Formula & Symmetry & Method & Theoretical minimum direct energy gap [eV] & G$_H$ [GPa] & Aggregate Young's modulus Y (VRH) [GPa] & Isotropic Poisson ratio (VRH) & Isotropic aggregate V$_P$ [km/s] & v$_t$ (polycrystal) [km/s] \\
\hline
CaIn2S3O & Cm & HSE06 & 2.559 & 31.23 & 79.80 & 0.278 & 4.875 & 2.704 \\